a shorted capacitor of polar (Pca21) Hf0.5Zr0.5O2 (001) between RuAl(110) electrodes (8 cation planes thick, ordered alloy, CsCl-type RuAl strained to fit the film, abrupt single-domain model, polarization counted from cubic fluorite, with 1/2 O added and 1/2 H added for each outermost cation at its top interface, polarized toward the top interface, at the interface that the polarization points toward) was studied in r2SCAN+rVV10 (remark: not checked against measurements), where its areal density of O(film)–Ru(electrode) contacts equals 8.8 per nm², its length of the shortest contact between oxygen in the film and ruthenium in the electrode equals 2.11 angstrom, its interatomic distance averaged over O(film)···Ru(electrode) contacts equals 2.26 angstrom, its areal density of Zr(film)–Ru(electrode) contacts equals 7.6 per nm², its length of the shortest contact between zirconium in the film and ruthenium in the electrode equals 2.84 angstrom and its interatomic distance averaged over Zr(film)···Ru(electrode) contacts equals 3.25 angstrom.